Computed values

## hydroxylated m-ZrO2(-111) slab with 4.5 bridge-bonded OH per nm² of surface, surface Zr atom (bonded to 6 O, and to O of the adsorbate; 1.6 Å below the adsorbate-free surface's top heavy atom) beside the adsorbed product of the step O-Hf(C5H5)(NMe2)2* + H2O → O-Hf(C5H5)(NMe2)(OH)* + HNMe2 (earlier: HfCp(NMe2)3 binds at O-H and loses NMe2 as HNMe2), areal coverage of 0.75 per square nanometer
r2SCAN ΔSCF on r2SCAN+rVV10 geometries results
remark: its lab check passed, but had no case like this; the product may have lower forms; less sure for a transition metal in a compound
ΔBE(Zr 3d5/2) vs. the substrate peak: 0.01 eV
Zr 3d5/2 BE shift from the substrate line (initial-state part only): -0.07 eV
screening component of the substrate-referenced zirconium 3d5/2 binding-energy shift: 0.08 eV